Calculated properties

crystal; space group; functional; formation energy [eV/atom]
monoclinic CaScLiS3; C2/m; DFT (PBEsol); -1.93